Calculated properties

compound & method & result \\
\hline
Al(CH$_2$CHCH$_2$)Cl$_2$/Ni$_2$Al$_3$(10$\bar{1}$1) (Al-terminated) & rev-vdW-DF2 & change in zero-point vibrational energy (ZPVE) upon adsorption -0.03 eV; adsorbate net charge from Bader charge analysis -2.39 e; adsorbate-induced work function change, one adsorbate per 1.21 nm² 0.27 eV; highest harmonic vibrational frequency of the adsorbate 2945 cm^-1 \\
Al(N(CH3)2)Cl2 adsorbed on Al/Cu-terminated η2-CuAl(001) (axes b < c < a) & rev-vdW-DF2 & change in zero-point vibrational energy (ZPVE) upon adsorption 0.03 eV; adsorbate net charge from Bader charge analysis -0.42 e; adsorbate-induced work function change, one adsorbate per 1.23 nm² 0.18 eV; highest harmonic vibrational frequency of the adsorbate 3003 cm^-1 \\
HfCpCl3 adsorbed on Si-terminated HfSi(210) (axes b < c < a) & rev-vdW-DF2 & change in zero-point vibrational energy (ZPVE) upon adsorption 0.03 eV; adsorbate net charge from Bader charge analysis -0.58 e; adsorbate-induced work function change, one adsorbate per 1.07 nm² -0.20 eV; highest harmonic vibrational frequency of the adsorbate 3161 cm^-1 \\
PH$_3$ adsorbed on the Al/Cu-terminated (101) surface of θ-CuAl$_2$ & rev-vdW-DF2 & change in zero-point vibrational energy (ZPVE) upon adsorption 0.08 eV; adsorbate net charge from Bader charge analysis 0.07 e; adsorbate-induced work function change, one adsorbate per 1.41 nm² -0.42 eV; highest harmonic vibrational frequency of the adsorbate 2326 cm^-1 \\